Computed values

slab model of the tetragonal HfO₂ (100) surface (P42/nmc, free-standing, 8 cation layers), orientation given for a 3.6 × 3.6 × 5.2 Å bulk cell, each surface carrying 3 adsorbed HF per 37 Å²; r2SCAN on r2SCAN+rVV10 geometries (remark: not checked against measurements; it may have no barrier to the lower form; sensitive to the arrangement of H; only metastable); magnitude of the difference between its faces' vacuum levels: 0.00 eV
a free-standing (100) film of 6 cation layers cut from θ (C2/m) Al2O3, indexed on a 11.8 × 2.9 × 5.6 Å cell, 2×1 cell, with 3 H2O taken up on each face per 33 Å² cell; r2SCAN on r2SCAN+rVV10 geometries (remark: not checked against measurements; some molecules are loosely bound and turn easily; sensitive to the arrangement of H); magnitude of the difference between its faces' vacuum levels: 0.00 eV
slab model of the tetragonal Hf₀.₅Zr₀.₅O₂ (110) surface (P42/nmc, free-standing, 8 cation layers), indices based on a 3.6 × 3.6 × 5.2 Å unit cell, layered Hf/Zr ordering, 2 adsorbed H₂O per face, 26 Å² surface cell; r2SCAN on r2SCAN+rVV10 geometries (remark: not checked against measurements; it may have no barrier to the lower form; sensitive to the arrangement of H; only metastable); magnitude of the difference between its faces' vacuum levels: 0.00 eV
isolated slab of 6 cation layers cut parallel to the (100) plane of β-Ga₂O₃ (space group C2/m), 2×1 slab with H₂O adsorbed on both sides, 4 per 35 Å² on each, indexed to a 12.2 × 3.0 × 5.8 Å cell; r2SCAN+rVV10 (remark: not checked against measurements; some molecules are loosely bound and turn easily; sensitive to the arrangement of H); magnitude of the difference between its faces' vacuum levels: 0.01 eV; change in ionisation energy from the bare film (from the bulk band edge, mean of both faces): -0.61 eV
free-standing TiO₂ in the rutile structure (P42/mnm, (101) slab, thickness = 6 cation layers), 2 by 1 cell, each surface having taken up 3 H₂O for every 50 Å²; LDA on r2SCAN+rVV10 geometries (remark: not checked against measurements; sensitive to the arrangement of H); magnitude of the difference between its faces' vacuum levels: 0.07 eV
free-standing ZrO₂ slab (parent phase: monoclinic P21/c, orientation: (001), cation layers: 6), with 2 adsorbed HF per face in a 27 Å² surface unit cell; r2SCAN on r2SCAN+rVV10 geometries (remark: not checked against measurements; sensitive to the arrangement of H); magnitude of the difference between its faces' vacuum levels: 0.00 eV
a free-standing (11-20) film of 10 cation layers cut from wurtzite (P63mc) GaN, with 3 HF taken up on each face per 29 Å² cell; LDA on r2SCAN+rVV10 geometries (remark: not checked against measurements; some molecules are loosely bound and turn easily; sensitive to the arrangement of H); magnitude of the difference between its faces' vacuum levels: 1.28 eV